Calculated properties

[r2SCAN+rVV10 with HSE06 band edges] cubic YZn (111) deposited on rhombohedral SmSI (0001) (remark: this method failed a lab check: a barrier's change between two metals on one substrate; 4f levels left out): n-SBH = 0.33 eV, p-SBH = 2.85 eV